Calculated properties

At the r2SCAN level, Pb3Ti2SnO9 (space group P4mm) (-2.4% biaxial strain in the (001) plane) shows a lattice strain Δd/d<sub>0</sub> of the (001) planes of 9.001 %.

At the PBE level, β-cesium lead iodide (+2% biaxial strain in the (001) plane) shows a lattice strain Δd/d<sub>0</sub> of the (001) planes of -0.907 %.

According to PBEsol, CuNiHf<sub>2</sub> (space group Amm2, no. 38) (-0.5% biaxial strain in the (001) plane) (remark: doubtful) has a lattice strain Δd/d<sub>0</sub> of the (001) planes of 0.427 %.

At the PBEsol level, FeCaF<sub>4</sub> (space group I4/mcm, no. 140) (+1.2% biaxial strain in the (001) plane) shows a lattice strain Δd/d<sub>0</sub> of the (001) planes of -0.741 %.

According to PBE+D3(BJ), alpha-SnO (space group P4/nmm) (-1.5% biaxial strain in the (001) plane) has a lattice strain Δd/d<sub>0</sub> of the (001) planes of 0.974 %.

According to PBEsol, HfGeO4 (space group I41/a) (+1.5% biaxial strain in the (001) plane) has a lattice strain Δd/d<sub>0</sub> of the (001) planes of -1.175 %.

At the PBE level, CsAgF3 perovskite (space group I4/mcm) (+4.5% biaxial strain in the (001) plane) (remark: doubtful) shows a lattice strain Δd/d<sub>0</sub> of the (001) planes of -1.989 %.

According to PBEsol, InCaRbP<sub>2</sub> (space group P-4m2, no. 115) (-1.2% biaxial strain in the (001) plane) has a lattice strain Δd/d<sub>0</sub> of the (001) planes of 0.680 %.